Calculated properties

decomposition of surface-bound CH3CH2I to surface-bound CH3CHI and H on Ir(111) with 7.8 coadsorbed CO per nm², lateral cell area: 1.03 nm² by optB88-vdW//rev-vdW-DF2 (remark: the same calculation in rev-vdW-DF2 missed its lab check on clean surfaces' barriers; the barrier may be too high, as the path starts above the reactants' lowest state; the layer rearranges into a higher form than its reference, and a lower one may exist) -> E_a,app (from the gas-phase reactant) 0.83 eV, difference in gas-referenced transition-state energy between the covered and clean surfaces (covered − clean) 1.14 eV
loss of one H atom from adsorbed N2H4 to the Mo(110) surface, leaving NH2NH* and H*, at a chlorine precoverage of 5.3 atoms per nm², lateral cell area: 1.12 nm² by rev-vdW-DF2 (remark: this method missed its lab check on clean surfaces' barriers; the layer rearranges into a higher form than its reference, and a lower one may exist; any barrier to entering the layer is left out) -> E_a,app (from the gas-phase reactant) -0.77 eV
the reaction CH3OH* → CH3O* + H* on Ru(0001) precovered with 2.9 CH2CHCH2 per nm², 1.02 nm² cell by optB88-vdW//rev-vdW-DF2 (remark: the same calculation in rev-vdW-DF2 missed its lab check on clean surfaces' barriers; any barrier to entering the layer is left out) -> E_a,app (from the gas-phase reactant) -0.02 eV
N2H4* → 2 NH2* on Cp-precovered Rh(111) (1.3 Cp/nm²), lateral cell area: 1.57 nm² by r²SCAN+rVV10//rev-vdW-DF2 (remark: the same calculation in rev-vdW-DF2 missed its lab check on clean surfaces' barriers; any barrier to entering the layer is left out; the slab's lower magnetic state isn't used) -> E_a,app (from the gas-phase reactant) -1.06 eV